Zn6Se5O (#6) by r2SCAN50+SOC → calculated minimum vertical band gap 3.571 eV
Ca5STe4 (I-4m2) by hybrid DFT (HSE06) → calculated minimum vertical band gap 3.531 eV
ZnIn2S2Se2 (#1) by SCAN0 → calculated minimum vertical band gap 3.056 eV
Cs2Cd2SnTe4 (#12), -2% uniaxial deformation along [100] by HISS → calculated minimum vertical band gap 2.205 eV
mercury(II) cyanamide (#14), -2.4% uniaxial deformation along [001] by DD-RSH-CAM → calculated minimum vertical band gap 4.146 eV
MgSnAsP (#24) by DD-RSH-CAM → calculated minimum vertical band gap 1.668 eV
Al4As3Sb (#160), using the Ga4As3Sb cell parameters by hybrid DFT (HSE06) → calculated minimum vertical band gap 1.533 eV
alpha-PbO2-type germanium dioxide, -1.5% (001) biaxial strain by DFT-PBEsol → calculated minimum vertical band gap 2.090 eV; vs measured: unstrained GeO2 (rutile, P42/mnm): band gap 4.68 eV
RbLiWO4 (#82) by DFT-PBEsol → calculated minimum vertical band gap 4.965 eV
K2NiF4-type Ca2SiO4 (I4/mmm), +4.5% shear strain between [001] and [100] by B3PW91 → calculated minimum vertical band gap 7.232 eV
Cs2LiIrCl6 (P-3m1) by GW (G0W0@HSE06) → calculated minimum vertical band gap 5.024 eV
RbRhTe2 (#166) by hybrid DFT (HSE06) → calculated minimum vertical band gap 1.266 eV
CaSc2TiO6 (R-3), on the lattice of CaSc2HfO6 by hybrid DFT (HSE06) → calculated minimum vertical band gap 5.160 eV
AgSb3S6 (C2/m) by TASK → calculated minimum vertical band gap 0.338 eV
Mg3ZnO4 (#65), +2.4% (001) biaxial strain by WC → calculated minimum vertical band gap 3.162 eV
Mg2OS (#59), +0.8% (001) biaxial strain by DD-PBE0 → calculated minimum vertical band gap 4.869 eV